Compound	Symmetry	Method	Result
Sr3WN4	Pmn21, No. 31	r2SCAN	gap slope with pressure 47.2 meV/GPa; calculated gap slope with log volume -3.50 eV; hydrostatic bulk modulus 74.2 GPa
YMnFeO5	Pbam, No. 55	r2SCAN+U	field gradient Vzz (Fe) 5.98 ×10²¹ V/m²; field gradient's asymmetry (Fe) 0.03
Tl2CrZr2S6	C2/m	r2SCAN	calculated band gap 0.1 eV
La5InAl4	P4/mmm	r2SCAN	width of hyperbolic range 0.00 eV; mean interband ε2 from 800 to 2500 nm 39
AcOsSiH	P4/nmm, No. 129	r2SCAN	volume 19 Å³ per atom
Na2LiBN2	C2/m, No. 12	HSE06	calculated band gap 3.1 eV
Ti6ZnBi2	P-62m	r2SCAN	elastic constant (C11) 181 GPa; elastic constant (C12) 81.8 GPa; elastic constant (C13) 71.1 GPa; elastic constant (C33) 138 GPa; elastic constant (C44) 62.3 GPa
Ca2Pd2As	Immm, No. 71	r2SCAN	colour CIELAB (L*) 76; colour CIELAB (a*) -2; colour CIELAB (b*) 9; colour CIELAB (C*) 10